Calculated properties

## CrMo2TiB4 in Amm2, (100) plane strained biaxially by -2%
PET-OMat-S (machine-learned potential) results
mean atomic volume: 10 Å3/atom

## AlB2N2P in Cm
PBE+D3(BJ) results
mean atomic volume: 13 Å3/atom

## K2NiF4-type Ba2RuO4 in I4/mmm, +1% uniaxial strain along [100]
DFT (PBE) results
mean atomic volume: 16 Å3/atom

## FeCoGe2 in P21
SevenNet-l3i5 (machine-learned potential) results
mean atomic volume: 13 Å3/atom